Computed values

[HSE06 ΔSCF] orthorhombic Hf0.5Zr0.5O2(100) on amorphous SiO2, Zr atom (bonded to 1 H at 2.04 Å and 6 O at 2.05 to 2.28 Å; bonded to the added H; 1.4 Å into the orthorhombic Hf0.5Zr0.5O2 from the interface) at an O vacancy with added 2 H (charge 0; 0.3 Å into the amorphous SiO2 from the interface) in a stack (remark: atoms' shifts narrowly missed their lab check; one small model of the interface; the alloy is an ordered stand-in; atoms move off their sites): Zr 3d core-level shift relative to the same atom in the defect-free structure = -0.16 eV